Computed values

Crystal & Space group & System & Method & Remark & Result \\
\hline
BaPd2Al5(010) & Immm, No. 71 & 11.0-Å-thick slab & r2SCAN+rVV10 & - & electronic density of states near the Fermi level (within about 0.2 eV) 0.424 states/eV per atom \\
PtAg3 & C2/m & - & BEEF-vdW & doubtful: it includes the strain energy of another functional's geometry & formation enthalpy 0.0 eV atom⁻¹ \\
NiAu4 & I4/m, No. 87 & - & r2SCAN-L & doubtful: it includes the strain energy of another functional's geometry & formation enthalpy 0.1 eV atom⁻¹ \\
Mn3Sn & Fm-3m, No. 225 & - & r2SCAN & not the ground state & magnetic moment 2.7 Bohr magnetons per atom \\